- ZrTa2Mo (P4/mmm): optB88-vdW N(E) within ~0.2 eV of EF 1.173 states/eV per atom, average Fermi velocity 3.990 10⁵ m/s
- tetragonal intermetallic Cu₂GaZn₃ (P4̄m2), cell parameters taken from Cu₂GaAl₃: r2SCAN+rVV10 N(E) within ~0.2 eV of EF 0.310 states/eV per atom
- tetragonal intermetallic Ag₄NiAu (P4/mmm): GAM N(E) within ~0.2 eV of EF 0.509 states/eV per atom
- tetragonal Ti₃MoSi₂ (titanium molybdenum silicide) (P4/mmm): r2SCAN+rVV10 N(E) within ~0.2 eV of EF 0.557 states/eV per atom
- monoclinic intermetallic Cu₃Au₂Sn (C2/m), biaxial ε∥ = -2%, (010) plane: r2SCAN N(E) within ~0.2 eV of EF 0.296 states/eV per atom
- tetragonal intermetallic VPt₃Zn₂ (P4/mmm): PBEsol N(E) within ~0.2 eV of EF 0.510 states/eV per atom, isotropic shear modulus μ (Hill approximation) 91.60 GPa, Hill-averaged Young's modulus 241.1 GPa, elastic stiffness constant C11 400.9 GPa, elastic stiffness constant C12 103.7 GPa, elastic stiffness constant C13 168.9 GPa
- rhombohedral Ni₃In₂Se₂ (nickel indium selenide) (R3̄m): mBEEF N(E) within ~0.2 eV of EF 0.483 states/eV per atom
- La4Zn3Ga (R-3m): optB88-vdW N(E) within ~0.2 eV of EF 1.112 states/eV per atom
- monoclinic intermetallic Zr₅Mo (C2/m), biaxial ε∥ = -1.2%, (001) plane: r2SCAN+D3(BJ)-ATM N(E) within ~0.2 eV of EF 1.199 states/eV per atom, E_strain 3.419 meV per atom, mean biaxial stress (tension positive) -2.126 GPa
- CsCl-type FeSi, at 12 GPa: TM N(E) within ~0.2 eV of EF 0.312 states/eV per atom, average Fermi velocity 1.779 10⁵ m/s
- tetragonal intermetallic TiAg₂ (P4/nmm): PBEsol (remark: doubtful) N(E) within ~0.2 eV of EF 0.491 states/eV per atom
- cubic ScWF₆ (scandium tungsten fluoride) (Fm3̄m): LDA N(E) within ~0.2 eV of EF 1.286 states/eV per atom